First-principles data

orthorhombic ordered Ba1.5Sr0.5ZrS2Te2 in #38 was studied in HSE06, where its mean bond length at the Sr site for 9-fold coordination equals 3.475 Å.

Within PBEsol, hexagonal CrRu3 in #187 is found to have a cell volume per atom of 13 A^3/atom.

orthorhombic Al2AsGa4P4Sb in #65 was studied in r2SCAN-L (remark: doubtful: the cell and its end members may not have kept one structure), where its energy of mixing ΔE_mix (reference states: Ga2AlP2As and Ga2AlP2Sb, both in space group I4/mmm) equals 9.656 meV atom⁻¹.

tetragonal NiPRh(1 0 0) surface in #129 (film 3.5 angstroms in thickness) was studied in PBEsol+DMFT, where its largest paramagnetic-state d-shell local moment at long times equals 0.051 Bohr magnetons, its maximum short-time (τ = 0) d-shell moment equals 1.180 Bohr magnetons and its quasiparticle mass enhancement factor m*/mb equals 1.220.